Calculated properties

formula & symmetry & functional & calculated smallest same-k valence-to-conduction gap with SOC [eV] \\
\hline
AgAuAl2Te4 & I-4 & r²SCAN+rVV10 & 1.04 \\
AgTeO3 & P21/c & r2SCAN meta-GGA & 2.30 \\
BSSe2Tl & No. 9 & r²SCAN+rVV10 & 1.65 \\
GaIrS & No. 31 & r2SCAN meta-GGA & 0.82 \\